First-principles data

Task: estimate the PBEsol ΔSCF on r2SCAN+rVV10 geometries result for an O atom (in Cl3GeH2HfO3; bonded to Ge and Hf) of the adsorbed product of the step Ge-O-H* + HfCl4 → Ge-O-HfCl3* + HCl (earlier: GeCl4 binds at O-H and loses Cl as HCl, then H2O replaces the grafted group's Cl with OH, releasing HCl (three times)) on α-cristobalite SiO2(101) with 4.9 single silanols per nm² (coverage 0.61 per nm²) (remark: not checked against measurements; the product may have lower forms).
Answer: core-level O 1s binding-energy shift (relative to O bonded to 2 H in gaseous H2O) -2.85 eV

Task: estimate the hybrid DFT (HSE06) result for interstitial B in GeAsSe (Pnna) (remark: the guest may have taken a host atom's site).
Answer: distance from the B atom to its nearest neighbour, Se (charge +1) 2.05 Å